Computed values

- single Mo adatom on Mo(110) with 25% of the surface-layer atoms replaced by Cu: transition-state theory on PBEsol with r²SCAN+rVV10's prefactor (remark: not checked against measurements; the added element's arrangement is assumed) hopping rate per path in the easiest direction at 25 °C 0.00014 s⁻¹, hopping rate per path in the easiest direction at 100 °C 0.25 s⁻¹, hopping rate per path in the easiest direction at 250 °C 1300 s⁻¹, hopping rate per path in the easiest direction at 400 °C 140000 s⁻¹
- wurtzite Al₀.₆₇Sc₀.₃₃N co-doped with Ca (4.17% of cation sites) and Si (4.17% of cation sites), cell and ions relaxed to zero stress, single Al₂₈Sc₁₆Si₂Ca₂N₄₈ SQS cell: r²SCAN+rVV10 (remark: not checked against measurements) unit-cell parameter a 3.278 Å, lattice constant c 5.033 Å
- gaseous InMe(NH3), name: ammine(methyl)indium: CCSD(T)//ωB97X-D3(BJ) (remark: not checked against measurements) vertical ionization energy 6.89 eV, first adiabatic ionization energy 6.64 eV
- clean α-Al₂O₃(0001), reaction AlCl3(NH3)* + 3 H* (on O) → Al vacancy holding 3 H + AlCl3(NH3)(g) at a top Al atom (originally bonded to 3 O), lateral cell area of 1.37 nm²: RPBE//r²SCAN+rVV10 (remark: not checked against measurements; a state may be metastable) energy required for desorption of the etch product 1.39 eV
- amorphous 1:4:1 indium-gallium-zinc oxide, O atom (neighbours Ga at 1.86 Å (which has 4 O), Ga at 2.02 Å (6 O), Ga at 2.13 Å (5 O), Ga at 2.20 Å (4 O); 2.82 Å from the defect) at an O vacancy holding two H (charge 0; as two H on metals; the missing O was bonded to 1 In and 2 Ga; nearest metals Ga at 2.1 Å, Ga at 2.4 Å, In at 2.5 Å, Ga at 2.9 Å and Ga at 3.3 Å): r²SCAN ΔSCF (remark: not checked against measurements; a learned potential made the glass) O 1s core-level shift (CLS) from the mean O binding energy in the pristine film -0.10 eV
- post-reaction complex of the ligand exchange RhCl(CO)₂ + SiH₂I₂ → RhI(CO)₂ + SiH₂ClI in the gas phase, S = 0: PW6B95-D3(BJ)//ωB97X-D3(BJ) (remark: not checked against measurements) H(298 K) − ΣH(free reactants, 298 K) -140.6 kJ/mol
- gaseous RuEt(CO)⁻, singlet, anion of: carbonyl(ethyl)ruthenium: B2GP-PLYP-D3(BJ)//ωB97X-D3(BJ) (remark: a ground state's spin is unsure) relative electronic energy of the triplet (singlet = 0) 0.51 eV
- gaseous LuH, name: lutetium monohydride: binary-encounter-Bethe (BEB) theory on Hartree-Fock orbitals with an ωB97M-V threshold (remark: not checked against measurements; Hartree-Fock's electronic state may differ from DFT's) maximum of the total ionization cross section σ_ion(E) for electron collisions 6.15 Å², peak position of the electron-impact ionization cross section 50 eV